First-principles data

formula & symmetry & functional & mean atomic volume [Å^3/atom] \\
\hline
cubic cesium potassium lanthanum hydride (Cs$_{2}$KLaH$_{6}$) & Fm$\bar{3}$m, no. 225 & HSE & 25.0 \\
triclinic copper gallium selenide (CuGa$_{3}$Se$_{5}$) & P1, no. 1 & r2SCAN+rVV10 & 23.0 \\
rhombohedral magnesium tantalum boride (MgTa$_{2}$B$_{6}$) & R$\bar{3}$m, no. 166 & r²SCAN & 9.1 \\
trigonal SnAl$_{6}$Pb$_{2}$Si$_{6}$O$_{24}$ & P$\bar{3}$, no. 147 & r²SCAN & 13.8 \\
NaMg2InTe4 & Pmn21 & r2SCAN+rVV10 & 35.5 \\
W15Ge & Pm-3m & r²SCAN & 15.8 \\
orthorhombic vanadium mercury boride (V$_{9}$Hg$_{2}$B$_{16}$) & Immm, no. 71 & r²SCAN & 9.0 \\
Ti5Si3N & P63/mcm & r²SCAN & 13.6 \\
tetragonal Ta$_{4}$ThBaSi$_{4}$C$_{2}$ & P4/mmm, no. 123 & r²SCAN & 18.0 \\
B2AsP & Pna21 & r2SCAN+rVV10 & 12.6 \\
orthorhombic yttrium palladium nitride (Y$_{2}$PdN) & Cmcm, no. 63 & LDA & 17.3 \\
rhombohedral calcium zirconium phosphide (CaZrP$_{2}$) & R$\bar{3}$m, no. 166 & r²SCAN & 21.3 \\
triclinic cesium silver tin telluride (CsAgSn$_{15}$Te$_{15}$) & P1, no. 1 & r2SCAN+rVV10 & 32.4 \\
monoclinic Si$_{15}$C$_{16}$P & Pm, no. 6 & r2SCANh & 10.2 \\
monoclinic Hf$_{2}$In$_{16}$Sc$_{3}$Rb$_{17}$O$_{40}$ & Pm, no. 6 & r²SCAN & 15.8 \\
trigonal Ga$_{2}$ScLu$_{3}$Sr$_{9}$O$_{18}$ & P$\bar{3}$c1, no. 165 & r²SCAN & 14.3 \\
tetragonal rubidium tantalum carbide (RbTa$_{9}$C$_{9}$) & P4/mmm, no. 123 & r²SCAN & 12.6 \\
tetragonal samarium iron germanide (Sm$_{3}$Fe$_{4}$Ge$_{13}$) & P4$_{2}$/mmc, no. 131 & r²SCAN & 17.4 \\
tetragonal Ge$_{2}$Si & P$\bar{4}$2m, no. 111 & r²SCAN & 21.8 \\
Ca3Ga3Ge2SbO14 & P321 & GGA-PBEsol & 12.6 \\
orthorhombic lanthanum praseodymium aluminum nitride (LaPr$_{2}$AlN$_{4}$) & Ima2, no. 46 & r2SCAN+rVV10 & 16.5 \\
tetragonal ordered Mg$_{0.75}$Hg$_{0.25}$Te & I$\bar{4}$2m, no. 121 & r2SCAN+rVV10 & 33.7 \\
tetragonal manganese indium carbide (Mn$_{6}$In$_{2}$C$_{3}$) & P4$_{2}$/m, no. 84 & r²SCAN & 12.8 \\
trigonal scandium tungsten oxide (Sc$_{2}$WO$_{6}$) & P321, no. 150 & r²SCAN & 11.7 \\